r2SCAN+rVV10 run on bare W(110) slab, (cyclopentadienyl)tris(dimethylamido)hafnium adsorbed on a full inhibitor layer of bis(dimethylamino)dimethylsilane (bound by SiMe2(NMe2)2 → SiC4H12N* + C2H6N*; 1.3 per nm²), less one molecule per cell,, surface cell area 1.48 nm² finished: shortest distance from the molecule's C to the surface's W = 2.14 Å, height of the precursor's Hf above the undisturbed layer's top heavy atom = 0.8 Å, net Bader charge of the adsorbed molecule = -1.04 e